Computed values

- LaCu4P3 [No. 123], V_Cu^{0}, 32-atom cell, from the pure elements: SevenNet-l3i5 (machine-learned potential) ΔE_f 0.61 eV
- Ti4Cr2C3N3 [P3m1], neutral Cr-on-Ti antisite (site 4 of 4), 48-atom cell, from the pure elements: r²SCAN ΔE_f 2.64 eV